## amorphous InGaZnO4 of low density (5.53 g/cm³), O atom (bonded to 1 In and 2 Ga; 2.86 Å from the defect) at an O vacancy holding one H (charge -1; as H on metal; the missing O was bonded to 3 In and 1 Ga; nearest metals Zn at 1.4 Å, In at 1.8 Å, In at 2.3 Å, Ga at 3.0 Å and Ga at 3.5 Å)
LAK on r2SCAN geometries results
remark: such values missed their lab check; a learned potential made the glass; metals trap two of the electrons, and in HSE06 such forms are almost never as stable as charge +1; includes a lasting rearrangement of the glass
NQCC C_Q for ¹⁷O: 3.49 MHz